Simulation summary

1. α-Al2O3 (R-3c), C on Al's site next to Mg on Al's site, charge +1, spin 1/2, about C1 symmetry, nucleus: Al with 6 O at 1.82 to 1.99 Å, 1.82 Å from the atom with the most spin: r2SCAN on HSE06 geometries quadrupole coupling eQVzz/h of ²⁷Al -3.82 MHz, net spin on the atom (in its Voronoi cell) -0.007 electrons
2. w-aluminum nitride, hafnium on the aluminum site neighboring titanium on the aluminum site, charge +1, spin 1/2, about Cs symmetry, nucleus: Al with 4 N at 1.86 to 1.89 Å, 3.24 Å from the atom with the most spin, mean of 2 alike: hybrid DFT (HSE06) quadrupole coupling eQVzz/h of ²⁷Al -3.27 MHz, field-gradient asymmetry η 0.54, net spin on the atom (in its Voronoi cell) 0.004 electrons, net p spin on the atom (in its PAW sphere) 0.001 electrons, net d spin on the atom (in its PAW sphere) 0.001 electrons